Calculated properties

Calculations on SnO monolayer in contact with Ti3C2Cl2 with r2SCAN+rVV10 yield a rigid work of separation of 0.193 J m⁻², a vertical separation d_z at the interface of 3.719 Å, a WF of the contact of 4.530 eV and a vacuum level change (sheet-covered minus bare surface) of 0.041 eV.

With r2SCAN with HSE06 band edges, we obtain for a Re contact on Ga2AsP(110) (remark: this method failed a lab check: a barrier's change between two contacts on one III–V crystal; this method failed a lab check: a barrier's change between two nitrides or other such compounds on Si or Ge) a Φ_Bn of 0.93 eV and a Φ_Bp of 0.88 eV.

Calculations on F as an interstitial at the interface of Ge on Si(001) (1.69×10¹⁴ per cm²) with r²SCAN yield an energy of an interstitial in bulk Si relative to the main interface site of 0.17 eV, an energy change on moving from the main interface site to an interstitial site in the interface of 0.00 eV and an energy of an interstitial in bulk Ge relative to the main interface site of 0.04 eV.

Calculations on a TaC contact on Si(111) with r2SCAN with HSE06 band edges (remark: this method failed its lab check) yield a Φ_Bn of 0.44 eV and a Φ_Bp of 0.68 eV.

With r2SCAN+rVV10, we obtain for the KCl(110)–V(110) interface (remark: this method failed a lab check: a work of adhesion's change between two substrates) an interfacial work of separation of 0.68 J m⁻², a work of adhesion (capped at twice the metal surface energy) of 0.68 J m⁻² and a contact angle (CA) of 140 degrees.

With r2SCAN+rVV10 with dielectric-dependent hybrid r2SCAN band edges, we obtain for tetragonal InGaSb2(100) [zincblende (110)] on cubic InSb(110) (remark: not checked against measurements) a valence band discontinuity ΔE_v (positive if higher in InGaSb2) of 0.05 eV and a conduction band discontinuity ΔE_c (positive if higher in InGaSb2) of 0.04 eV.

Calculations on rhombohedral NaInSe2(10-14) with a tetragonal PdHg(110) overlayer with r2SCAN+rVV10 with HSE06 band edges (remark: this method failed a lab check: a barrier's change between two metals on one substrate) yield a Φ_Bn of 0.22 eV and a Φ_Bp of 1.56 eV.

Calculations on tetragonal Hf3Ge(100) on a cubic LaPb3(100) substrate with r2SCAN+rVV10 yield an interfacial work of separation of 2.34 J m⁻², a smallest cross-interface atomic separation of 2.84 Å and a Φ(Hf3Ge) − Φ(LaPb3) of -0.46 eV.